## Be8Hg2Po7Te3 (P1)
r²SCAN results
shear modulus: 29 GPa
Young's modulus: 73 GPa